Calculated properties

Calculations on V(P) in cubic GaP (net spin 1 μB at charge 0 and 0 μB at charge -1) with DD-r2SCAN (remark: one charge is never the lowest (negative U)) yield an acceptor level (0/1-) above Ev of 1.11 eV and an acceptor level (0/1-) below Ec of 1.24 eV.
With PBE0-D3(BJ)/SMD//B3LYP-D4, we obtain for the aqueous cleavage of the Ge-O bond of Ge(GeH3)3-OH (a cluster model of germanium) by F⁻ (3 further explicit waters, etchant at 1 mol/L, associative path) (remark: this method missed its lab check) a Gibbs free energy of the product complex relative to the separated reactants at 25 °C of 80.2 kJ mol⁻¹.